DFT results

Ca4SnO5 (P2/m, #10) was studied in r2SCAN meta-GGA, where its net magnetic moment μ equals 0.00 μB per atom. TcAs4 (Cc, #9) was studied in r2SCAN meta-GGA, where its net magnetic moment μ equals 0.00 μB per atom. Within r2SCAN meta-GGA, YCu4Sn (F-43m) is found to have a net magnetic moment μ of 0.00 μB per atom. Within r2SCAN meta-GGA, BaTi2Sb2 (I4/mmm, #139) is found to have a net magnetic moment μ of 0.00 μB per atom.